Calculated properties

Task: estimate the r2SCAN+rVV10 result for a free-standing (101) film of 6 cation layers cut from rutile (P42/mnm) TiO2 (2×1 cell, with 2 NH3 taken up on each face per 50 Å² cell) (remark: not checked against measurements).
Answer: σ_surf along the 9.17 Å cell vector (tension-positive convention) 0.01 N/m, in-plane surface stress normal to the 9.17 Å lattice vector (positive = tensile) -0.43 N/m and absolute shear surface stress along the 9.17 Å lattice vector 0.01 N/m